Calculated properties

According to r2SCAN, an O atom (bonded to 1 In and 3 Zn; 3.26 Å from the defect) at interstitial H (charge -1; as a hydroxyl; nearest metals Zn at 2.3 Å, In at 2.4 Å, Zn at 2.4 Å, Zn at 2.5 Å and Zn at 2.8 Å) in InGaZnO₄ in the amorphous state (remark: not checked against measurements; a learned potential made the glass; it may ionize in a larger cell; metals trap two of the electrons, and in HSE06 such forms are almost never as stable as charge +1; includes a lasting rearrangement of the glass; without the cell's charged background, about 0.2 eV higher per unit of positive charge; with the core hole its sign may differ) has an initial-state O 1s core-level binding energy shift relative to the O average in the defect-free film of -0.28 eV and a change in the atom's initial-state O 1s binding energy on introducing the defect of 0.21 eV.